Q: What does r²SCAN give for CuAlP2S6 monolayer, CuInP2S6 structure type (uniform polarization reversal at fixed lattice) (remark: not checked against measurements)?
A: The ΔE_sw is 213.83 meV per 10-atom cell.